Calculated properties

stannic sulfide (SnS₂) (No. 227); DFT-r2SCAN; splitting of the top two valence bands: 0.00 eV
Ba₂SrRuO₆ (No. 225); DFT-r2SCAN; plasma energy: 1.27 eV; Fermi velocity vF (rms): 1.19 ×10⁵ m/s; resistivity–mean free path product (ρλ): 39.3 ×10⁻¹⁶ Ω m²; degree of transport spin polarisation: 100 %
C₃H₁₀NI (No. 11); r²SCAN+rVV10; energy above the convex hull: 84 meV/atom; atomisation energy per atom: 3.76 eV atom⁻¹; density ρ: 2.07 g cm⁻³; formation energy with SOC: -0.242 eV atom⁻¹
Na₂ThNpN₄ (No. 10); DFT-r2SCAN; ΔHf: -1.14 eV atom⁻¹